Calculated properties

B2O3 (R-3c) / DFT (r2SCAN) / calculated density: 1.75 g/cm3 / signed distance to the hull of all other phases (positive above): 23 meV atom⁻¹ / cohesive energy (E$_{coh}$): 6.70 eV atom⁻¹; vs experiment: B2O3 (amorphous, vitreous): density = 1.8766 g/cm³ (273 K); B2O3 (phase not stated): cohesive energy = 3145.7 kJ/mol (298 K, standard enthalpy of atomisation)
intermetallic Zr$_{6}$MnBi$_{2}$ (P$\bar{6}$2m, hexagonal), (10$\bar{1}$0)-oriented surface / DFT (r2SCAN) / E$_{surf}$: 1.2 J m-2